Simulation summary

[r²SCAN] silicon-I, substitutional C impurity paired with a substitutional N impurity, charge 0, C3v symmetry, local vibrational mode: the highest of 2, 2-fold degenerate: harmonic vibrational frequency shift on substituting ¹³C for the defect's ¹²C = -23.0 1/cm
[r²SCAN] β-silicon nitride (P6_3/m), C-for-N substitution paired with a C-for-Si substitution, charge +1, C1 symmetry, local vibrational mode: the 2nd highest of 4, in a phonon gap (remark: its lab check passed, but had no case like this; the structure may be metastable in r2SCAN): Δω_harm (¹²C→¹³C at both defect C atoms) = -7.3 1/cm
[r²SCAN] monoclinic hafnia (P2_1/c), N-for-O substitution paired with a N-for-O substitution, charge +1, at a 3-fold site of O, C1 symmetry, local vibrational mode: the only one, mainly a stretch of N-N (remark: its lab check passed, but had no case like this): harmonic wavenumber shift Δν for double ¹⁵N-for-¹⁴N substitution of the defect's two nitrogen atoms = -37.1 1/cm
[r²SCAN] α-quartz silicon dioxide (P3_221), F-for-O substitution paired with F in an interstitial position, charge 0, C1 symmetry, local vibrational mode: the highest of 2, mainly a stretch of Si-F, in a phonon gap (remark: its lab check passed, but had no case like this): isotopic shift Δν in the harmonic approximation (³⁰Si relative to ²⁸Si at a site 1.58 Å from the F of the defect) = -10.2 1/cm